First-principles data

Si: silicon with 3 Si added, in charge state +2, structure 990ee2 was studied in PBEsol, where its energy from the start equals 1.29 eV.